First-principles data

| crystal | symmetry | theory | remark | result |
|---|---|---|---|---|
| Ti3CN2 | P4/nmm | r2SCAN | - | mean atomic volume 9.7 Å3/atom |
| In3Ga2Te3Se2 | I4/mmm | r2SCAN | without LO-TO splitting | highest-frequency Γ mode without LO–TO splitting 141 1/cm |